DFT results

Crystal	Case	Theory	Remark	Result
TiN(100) (clean surface)	C atom (bonded to 3 H and C; one of 2 alike) of intact adsorbed iPrOH, 0.86 nm⁻² coverage	r2SCAN on r2SCAN+rVV10 geometries	-	Q_Bader of C (ground state) 0.08 e; range (max − min) of C 1s shifts over like atoms in the initial-state approximation 0.21 eV
amorphous Al2O3 film surface with an areal OH density of 7.2/nm²	reaction [C6H6N]* + Mo(CO)6 → [C6H6N]Mo(CO)5* + CO at a full inhibitor layer of aniline (bound by aniline + OH* → C6H6N* + H2O; 4.5 per nm²), less one molecule per cell,, 1.11 nm² periodic slab model	ωB97M-V//r2SCAN+rVV10	not checked against measurements; one patch of a glass that a learned potential made; the slab has a lower form	saddle-point energy relative to the isolated reactants 1.05 eV; activation barrier from the adsorbed state 1.55 eV; reaction energy from the separated reactants to the adsorbed products 0.21 eV; ΔE, separated reactants → separated products 0.22 eV
V_O point defect at the 180° DW on (010) in o-HfO2 (Pca2_1)	defect of charge +1 at the 3-coordinated O site (0.25, 0.75, 0.25) in paraelectric parent coordinates, one per 53 Å² of wall, tetragonal pattern unreversed, polar layers unshifted, oxygen staying within its cation tetrahedron as the wall advances	r2SCAN+rVV10	not checked against measurements	domain-wall motion barrier without the defect, for the same wall area 0.264 eV
gaseous TiF4(NHMe2)	name: (dimethylamine)tetrafluorotitanium	ωB97M-V without VV10//ωB97X-D3(BJ)	-	μ_tot 5.42 D
a-In–Ga–Zn–O with cation ratio In:Ga:Zn = 2:1:1	In atom (bonded to 6 O; 3.85 Å from the defect) at interstitial H (charge -1; as H on metal; nearest metals In at 1.8 Å, Zn at 2.0 Å, In at 2.8 Å, In at 2.9 Å and Ga at 2.9 Å)	DFT-r2SCAN	not checked against measurements; a learned potential made the glass; usually not the lowest form at this charge; without the cell's charged background, about 0.2 eV higher per unit of positive charge; with the core hole its sign may differ	initial-state indium 1s core-electron binding energy minus its mean value in the film without defects -0.48 eV; initial-state indium 1s core-electron binding energy minus that of the same atom without the defect -0.04 eV
Mo(111) with one Mo atom 2.5 Å below the surface replaced by N	N moves off-site on relaxation	rev-vdW-DF2	this method missed its lab check on pure metals; metastable, as a structure with a displaced host atom lies lower	E_subst for N replacing Mo, with μ(N) = E(NH3, gas) − (3/2)E(H2, gas) and μ(Mo) = E(solid Mo) per atom 2.10 eV; segregation energy relative to the equivalent site 5.2 Å below the surface (negative if this site is favored) -0.26 eV
the gas-phase reaction Al(CH2tBu)Cl2 → AlCl2 + CH2tBu	-	a collision-limit estimate on ωB97M-V//PBE0-D3(BJ)	not checked against measurements	common logarithm of an upper bound on the high-pressure-limit rate constant in s⁻¹ at 200 °C -18.4; common logarithm of an upper bound on the high-pressure-limit rate constant in s⁻¹ at 300 °C -11.7; common logarithm of an upper bound on the high-pressure-limit rate constant in s⁻¹ at 400 °C -7.0
amorphous SiO2 with a methylated surface, used as a model of SiOCH, having 2.8 Si-CH3 and 1.4 OH per square nanometer	reaction O-H* + Ru(C6H6)(chd) → O-Ru(C6H6)(chd·H)* (Ru(C6H6)(chd) = (benzene)(1,3-cyclohexadiene)ruthenium), 1.45 nm² periodic slab model	r2SCAN+rVV10	this method missed its lab check on barriers; a lower path may exist; one patch of a glass that a learned potential made; the slab may have a lower form	activation barrier from the adsorbed state 1.02 eV; saddle-point energy relative to the isolated reactants 0.20 eV
a-Si3N4 surface at coverages of 4.3 nm⁻² for F and 4.3 nm⁻² for NH	(dimethylamino)trimethylsilane adsorbed, 1.16 nm² periodic slab model	r2SCAN+rVV10	one patch of a glass that a learned potential made; the slab has a lower form	closest N···H contact, N of the molecule to H of the surface 2.03 Å; Bader charge of the adsorbate 0.05 e
pristine Ag(111)	ordered monolayer of the thiol C12H10S (R-SH → RS* + ½ H2, R = biphenyl-4-yl)	optB88-vdW on rev-vdW-DF2 geometries	this kind of calculation missed its lab check; without the metal adatoms that real thiolates bind	energetically most favorable coverage on a per-molecule basis (out of 3.47, 3.97 and 4.63) 3.47 molecules/nm²
Sc(cyclo[CCHCHCHCH]) adsorbed on Sc/Si-terminated ScSi(010) (axes c < a < b)	-	rev-vdW-DF2	the program warned about an electronic state	q_ads (Bader) -0.46 e; adsorbate-induced work function change, one adsorbate per 1.16 nm² 0.10 eV; highest harmonic wavenumber of the adsorbate 3128 1/cm
1T-Nb2CS2	DFT-r2SCAN optimised crystal structure	HSE06 + Boltzmann transport with a constant mean free path	the same calculation in r2SCAN missed its lab check; without dispersion, so weakly bound layers or chains may lie too far apart; so anisotropic that a polycrystal's value can lie far from the mean; numerically unsure, as it hardly conducts in one direction	295 K Hall concentration (unsigned, from the mean Hall coefficient) 1.16 ×10²² cm⁻³
the Σ9 (114)[1-10] symmetric tilt grain boundary in CsCl-type RhAl	-	DFT-PBEsol	not checked against measurements	separation energy 3.92 J/m^2
fluorinated rutile TiO2(110) (5.2 terminal F/nm², 5.2 bridging F/nm²)	etch step *TiF + *O + HF(g) + HF(g) → *TiF-F + *O-H + HF(g) (HF splitting its H-F bond over TiF and O, with a second HF as the proton's relay), in-plane supercell area: 1.15 nm2	r2SCAN+rVV10	sensitive to the slab's thickness; the surface is metastable, as it has a lower form	zero-point energy contribution to the activation energy from the adsorbed state -0.08 eV; ZPE(TS) − ZPE(separated reactants) 0.07 eV; ΔZPE for co-adsorbing both reactant molecules prior to reaction 0.15 eV; reaction ZPE change, ΔZPE_rxn (separated products minus separated reactants) 0.15 eV
O vacancy near the interface of SiO2 on Si0.75Ge0.25(001) strained to Si	at a depth of 2.7 Å in amorphous SiO2 from interface 1, 2-fold coordinated by Si	TASK	one site in one model; one charge is only metastable; not converged with the cell's size; the same calculation in HSE06 missed its lab check	thermodynamic charge transition level ε(+2/+1) referenced to the Si0.75Ge0.25 valence band maximum -1.05 eV; thermodynamic charge transition level ε(+2/0) referenced to the Si0.75Ge0.25 valence band maximum -2.18 eV
4H-SiC(0001), with one OH on each top Si atom	recoil ejection of OH from the surface, center-of-mass impulse on OH along the outward normal, with its O atom 0.41 Å below the highest atom and 1 O-Si bond to the substrate, cell area 0.98 nm², T = 0 K	r2SCAN+rVV10 on r2SCAN geometries	not checked against measurements	unrelaxed removal energy of neutral OH (all atoms fixed) 5.91 eV